Simulation summary

At the r2SCAN on HSE06 geometries level, the manganese-aluminum pair (Mn_Ga–Al_Ga) in hexagonal GaN (charge 0, spin 2, about Cs symmetry, nucleus: Mn with 4 N at 1.95 to 2.02 Å, part of the defect and with the most spin) (remark: not checked against measurements) shows a manganese-55 quadrupolar coupling constant of -43.6 MHz.